Simulation summary

Q: What does HSE06-D3(BJ)//r²SCAN+rVV10 give for the ligand transfer F* + Al(CH3)3 → CH3* + AlF(CH3)2, which hands CH3 to a top La atom (originally bonded to 9 F; already with 1 CH3 in place of as many F) on LaF3(0001) (1.33 nm² cell) (remark: r2SCAN+rVV10 missed its lab check on barriers; a higher saddle may lie on the way; a lower path may exist)?
A: The activation barrier (from the adsorbed state) is 1.69 eV, the transition-state energy (relative to the separated reactants) is 0.11 eV and the reverse barrier (from the adsorbed products) is 0.41 eV.